When a (100) slab of GdNiO3 [Pnma] (d_slab = 8.2 Å) is calculated with r²SCAN, the net magnetic moment μ is 1.6 μ_B/atom. We ran r²SCAN on a (11-20) slab of Hf4C2SiGe [P-6m2] (d_slab = 6.5 Å) (remark: doubtful: the cell's symmetry or starting geometry may have kept it from a lower structure) and found that its E_surf is 2.2 J/m2. When a (101) slab of V6Ga2C [I4/mmm] (d_slab = 4.4 Å) is calculated with SevenNet-l3i5 (machine-learned potential), the E_surf is 2.0 J/m2. We ran HSEsol on Sc4SnBiN2 [P-6m2] and found that its DOS near EF (about ±0.4 eV) is 0.376 states/eV per atom. We ran MACE-MPA-0 (machine-learned potential) on Li3PO4 [I-42m] and found that its GH is 41.87 GPa, its VRH-averaged elastic modulus E is 104.5 GPa, its c11 is 115.5 GPa, its c12 is 40.75 GPa, its c13 is 54.06 GPa and its c33 is 93.71 GPa. When a neutral iridium antisite on the aluminum site (Ir_Al) in LiNbIrAl [F-43m] (supercell size: 32 atoms) is calculated with BEEF-vdW (remark: doubtful: the moment doesn't fit the electron count, so bands are partly filled on this k-mesh), the net spin magnetisation per cell is 2.881 μB and the maximum local spin moment is 0.957 μB. When the (001) surface of LiUN2 [I41/amd] (13.8 Å film) is calculated with mBEEF, the net magnetic moment μ is 0.2 μ_B/atom. When an iridium substitutional (Ir_Si) in Si (on 1 of 54 sublattice sites) is calculated with LDA, the calculated gap between the highest occupied and lowest unoccupied levels is 0.000 eV.